## La₂FeAlO₆ (#148), +0.5% biaxial strain in the (0001) plane
DFT (PBEsol) results
remark: doubtful
net magnetic moment μ: 0.10 μB/atom

## NaLi₂H₃ (#164), -1% uniaxial strain along [11-20]
DFT (PBEsol) results
remark: without LO-TO splitting
ω_max(Γ): 1007 cm-1

## Pd3Ag3Sn2 (Pm), on the lattice of Ni3Ag3Sn2
DFT (PBEsol) results
average nearest-neighbor distance ⟨dNN⟩: 2.577 angstrom
average distance from the Pd site to its first coordination shell: 2.703 angstrom

## ordered In₀.₅Ga₀.₅Te (#187)
PBE0@PBE results
calculated Eg (direct): 1.385 eV

## Hf3Al3C5 (P63/mmc), +2% biaxial strain in the (0001) plane
r2SCAN meta-GGA results
lattice constant a: 3.385 angstrom
lattice parameter c: 27.13 angstrom
mass per unit volume: 8.344 g/cm^3
average nearest-neighbor distance ⟨dNN⟩: 2.147 angstrom
shortest C nearest-neighbour distance: 1.954 angstrom
maximum distance from C to its first-shell neighbors: 2.376 angstrom

## Be₃CdO₄ (#121)
r²SCAN+rVV10 results
Hill-averaged shear modulus GH: 83.44 GPa
VRH Young's modulus: 217.6 GPa
elastic stiffness constant C11: 294.1 GPa
elastic stiffness constant C12: 142.1 GPa
elastic stiffness constant C13: 150.3 GPa

## cubic perovskite barium germanate, started as Pm-3m
DFT (PBEsol) results
V/N: 12.0 Å3/atom

## ReNiP (Pnma)
DFT-LDA results
V/N: 11.6 Å3/atom